Simulation summary

With rev-vdW-DF2, we obtain for the elementary step CH3OH* → CH3* + OH* on Si-terminated PtSi(011) (b < a < c setting) (remark: this method missed its lab check) an activation energy from the adsorbed reactant of 0.80 eV and a transition-state energy relative to the gas-phase reactant of -0.01 eV. Calculations on Be on Cd's site at the I2 stacking fault on (0001) in CdS (P63mc) (charge 0) with HSE06 on r2SCAN geometries (remark: not checked against measurements) yield a segregation energy at the site closest to the fault plane (negative = bound) of -0.003 eV and a ΔE_seg (most favorable site near the fault, negative = segregation favored) of -0.014 eV. With HSE06, we obtain for a defect pair of a substitutional Sn impurity at the Si site and a substitutional Mg impurity at the Si site in α-quartz SiO2 (net spin 1 μB at charge +1 and 0 μB at charge 0) (remark: it has rearranged away from the named sites; the same atoms are lower as another defect; such values missed their lab check) an emission bandwidth at 0 K for electron capture by a center of charge +1 of 0.62 eV. With r2SCAN+rVV10, we obtain for the reaction Ti(acac)* + Hacac(g) → Ti(acac)2* + H* (on O) at a top Ti atom (originally bonded to 5 O) on clean anatase TiO2(101) (1.55 nm² cell) (remark: not checked against measurements; a state may be metastable) a reaction energy of the ligand's uptake of -1.06 eV. Calculations on a neutral Sc atom interacting with a neutral Sr atom in vacuum (lowest electronic state found, relative to the separate atoms) with scalar-relativistic ωB97M-V (remark: not checked against measurements) yield an interaction energy ΔE_int at 0.6 Å of 818.0 eV, an interaction energy ΔE_int at 0.7 Å of 508.4 eV, an interaction energy ΔE_int at 0.8 Å of 323.8 eV, an interaction energy ΔE_int at 0.9 Å of 207.9 eV, an interaction energy ΔE_int at 1 Å of 136.9 eV and an interaction energy ΔE_int at 1.1 Å of 92.32 eV. With r2SCAN+rVV10, we obtain for SiMe3(NHSiMe3) adsorbed on bare InP(110) (coverage 0.68 per nm², intact) (remark: this method missed its lab check) a binding energy to the surface (negative if bound) of -1.03 eV. Calculations on a surface Zn atom (bonded to 4 O; 2.6 Å below the adsorbate-free surface's top heavy atom) beside intact adsorbed pyridine on amorphous InGaZnO4 surface at a coverage of 6.9 OH per nm² (coverage 0.86 per nm²) with PBEsol ΔSCF on r2SCAN+rVV10 geometries (remark: its lab check passed, but had no case like this; one small patch, and a learned potential made the glass; the surface is metastable, as it has a lower form; its calibration, in a metal, may not carry over; a bond of the surface opens) yield a Zn 2p3/2 binding energy (referenced to the vacuum level of the adsorbate-free surface, calibrated to one measured line) of 1025.67 eV. With ωB97M-V/C-PCM//B3LYP-D4, we obtain for the aqueous Si(NH2)3-NHCH3 + H3PO4 reaction (Si–N cleavage, SiCN cluster model) (3 further explicit waters, etchant at 1 mol/L, associative path) (remark: this method missed its lab check; probably overstates the barrier, as another protonated group would leave first; ωB97M-V's Si-N barriers are far below those from measured etch rates) a Gibbs free energy of activation ΔG‡ at 25 °C for the greatest climb from the reactants or any previously reached minimum of 52.8 kJ mol⁻¹ and a log10 of the pseudo-first-order Eyring rate constant per bond in s⁻¹ at 25 °C and 1 mol/L etchant of 3.5. With HSE06 on r2SCAN geometries, we obtain for an H atom (of a hydroxyl; nearest O at 1.000 and 1.65 Å; its O has Zn at 1.99 Å (which has 4 O), In at 2.13 Å (5 O), Zn at 2.41 Å (5 O)) at interstitial H (charge +1; as a hydroxyl; nearest metals Zn at 2.4 Å, Zn at 2.4 Å, In at 2.6 Å, Zn at 2.8 Å and Zn at 2.9 Å) in a-InGaZnO (In:Ga:Zn = 3:1:1) (remark: such values missed their lab check, which had only other elements; a learned potential made the glass) a NQCC C_Q for ²H of 0.193 MHz and an asymmetry parameter η of the electric field gradient tensor of 0.04. Calculations on the carbon-depositing step CCHCHCCHC* → CHCCHCHC* + C* on the (10-11) face of ruthenium with r2SCAN+rVV10//rev-vdW-DF2 (remark: not checked against measurements) yield a reaction energy with each species adsorbed separately of -0.14 eV. Calculations on the SiON wet-etch step in which OH⁻ cleaves the Si-N bond of the model cluster Si(OSiH3)2(NH2)-NHSiH3 in water (3 further explicit waters, etchant at 1 mol/L, associative path) with PBE0-D3(BJ)/SMD//B3LYP-D4 (remark: this method missed its lab check; the change with temperature is unreliable; probably overstates the barrier, as another protonated group would leave first; ωB97M-V's Si-N barriers are far below those from measured etch rates) yield a log10 of the pseudo-first-order Eyring rate constant per bond in s⁻¹ at 80 °C and 1 mol/L etchant of 3.4. Calculations on a substitutional S impurity at the O site in bixbyite In2O3 (net spin 0 μB at charge +4 and 1 μB at charge +3, in a metastable form at charge +4) with DD-r2SCAN (remark: the same atoms are lower as another defect; one charge is never the lowest (negative U); one vibration describes it poorly; the host also self-traps holes; from an extrapolated curve; such barriers missed their lab check, and real ones can be far lower) yield a Marcus-theory energy barrier to hole capture, initial charge +3 of 0.28 eV. Calculations on a substitutional Zn impurity at the Ga site in corundum-type Ga2O3 (charge -1, no free-carrier scattering, 1e20 defects/cm³, averaged over directions) with r2SCAN + T-matrix and Boltzmann transport (remark: this method missed its lab check on dopants that give free carriers; the defect's scattering is probably a little low) yield a lattice contribution to the thermal conductivity at 200 K of 26.9 W m⁻¹ K⁻¹, a lattice contribution to the thermal conductivity at 400 K of 11.5 W m⁻¹ K⁻¹ and a lattice contribution to the thermal conductivity at 600 K of 7.43 W m⁻¹ K⁻¹. With HSE06 on r2SCAN geometries, we obtain for an ordered alloy with Te on 1 of 16 Si sites in Si (Fd-3m) (neutral Si15Te cell of symmetry F-43m, in shear on (111) along [11-2], other stresses relaxed) (remark: on a coarse k-mesh that may miss the band edges) a bandgap between the highest occupied and lowest unoccupied states at the maximum of the r2SCAN stress–strain curve (zero if the guest species contributes free carriers) of 0.00 eV. Calculations on the reaction Mo(C6H6)2 → C12H11Mo* + H* (by C-H scission) on bare C54-phase TiSi2(001) (1.57 nm² cell) with rev-vdW-DF2//r2SCAN+rVV10 (remark: r2SCAN+rVV10 missed its lab check on barriers; a lower, reacted state exists; the saddle may be that of another motion; the slab has a lower form) yield an activation barrier from the adsorbed state of 1.46 eV. Calculations on Ru on Si's site in WSi2 (I4/mmm) with r2SCAN yield a q_Bader(Ru) of -0.54 e, an atomic magnetic moment of ruthenium of 0.0 μB, a defect relaxation volume of 5.2 Å3, a closest Ru-W contact of 2.50 Å and a closest Ru-Si contact of 2.51 Å. With r2SCAN+rVV10, we obtain for a freestanding (101)-oriented tetragonal Hf0.5Zr0.5O2 (P42/nmc) thin film with a thickness of 2 cation layers (indexed on a 3.6 × 3.6 × 5.2 Å cell, Hf and Zr in alternate planes, with 4 H2O taken up on each face per 45 Å² cell) (remark: not checked against measurements; sensitive to the arrangement of H; the k-mesh can miss a band edge) an energy from the valence band maximum to the vacuum level (average of both surfaces) of 6.02 eV, an electron affinity E_vac − EC (avg. of both sides) of 1.04 eV and a theoretical Eg (counting any surface states) of 4.97 eV. With r2SCAN+rVV10, we obtain for the reaction Si-O + HF → Si-F + H-O of one molecule with one Si-O bond in amorphous Si36O75H6 cell representing SiO2 with one OH per six silicon atoms (at one 1.62 Å bond picked for a low product, with the attacked Si bonded to 4 O, and the leaving O to 2 Si at an angle of 138° to the bond) (remark: the glass is a bond-switching model) a theoretical supercell bandgap at the Γ point prior to insertion of the molecule of 6.12 eV, a theoretical Eg(Γ) of the cell in the reactant complex of 6.00 eV, a theoretical Eg(Γ) at the transition state of 5.99 eV and a theoretical zone-centre energy gap of the cell at the product geometry of 5.82 eV. With r2SCAN+rVV10, we obtain for layered hexagonal (held flat) GaN with Lu on 33.3% of the cation sites (stress-free, one quasi-random Ga32Lu16N48 cell) (remark: not checked against measurements) a lattice constant a of 3.506 Å and a lattice parameter c of 4.683 Å. Calculations on the reaction Hf* + F* + CH3COOH(g) → Hf(CH3COO)* + HF(g) at a top Hf atom (originally bonded to 6 F) on HfF4(100) facet (1.52 nm² cell) with ωB97M-V//r2SCAN+rVV10 (remark: not checked against measurements) yield a reaction energy of the ligand's uptake of -0.86 eV. With ωB97M-V//ωB97X-D3(BJ), we obtain for the gas-phase dissociation Hf(NH2)(NMe2)⁻ → Hf(NMe2) + NH2⁻ (remark: not checked against measurements; more diffuse functions might bind the anion more) an E_diss at 0 K of 3.75 eV. With PBE0-D3(BJ)/SMD//B3LYP-D4, we obtain for the aqueous cleavage of the Si-N bond of Si(NH2)-NH at a corner of the cage Si4(NH)6, whose other corners bear H (a cluster model of silicon nitride) by HF (3 further explicit waters, etchant at 1 mol/L, an alternative to the lowest path found, associative path) (remark: this method missed its lab check; ωB97M-V's Si-N barriers are far below those from measured etch rates) a Gibbs free energy of activation ΔG‡ at 25 °C for the greatest climb from the reactants or any previously reached minimum of 14.9 kJ mol⁻¹. With HSE06, we obtain for a substitutional P impurity at the O site in corundum (Al2O3) (net spin 0 μB at charge +3 and 1 μB at charge +2, in a metastable form at charge +2) (remark: it has rearranged away from the named sites; one charge is never the lowest (negative U); such barriers missed their lab check, and real ones can be far lower) a classical electron capture barrier at charge +3 from the configuration coordinate diagram of 1.13 eV, a non-radiative electron-capture barrier by Marcus theory, starting from charge state +3 of 0.43 eV and a Marcus-theory energy barrier to hole capture, initial charge +2 of 1.20 eV. With a collision-limit estimate on ωB97M-V//PBE0-D3(BJ), we obtain for the gas-phase reaction Sn(NEt2)2 → Sn(NEt2) + NEt2 (remark: not checked against measurements) a log10 of the upper-bound first-order rate constant (s⁻¹) in the high-pressure limit at 200 °C of -6.4, a log10 of the upper-bound first-order rate constant (s⁻¹) in the high-pressure limit at 300 °C of -1.7 and a log10 of the upper-bound first-order rate constant (s⁻¹) in the high-pressure limit at 400 °C of 1.5.